Simulation summary

[LDA] Sb2S2Se (R-3m): wavenumber of the lowest-lying optical phonon at the Brillouin zone centre (negative if imaginary) = 59.30 1/cm